We ran HSE06 on Ag7Zn3 (space group C2/m) (-3% biaxial strain parallel to (001)) and found that its mean atomic volume is 16.5 Å³/atom.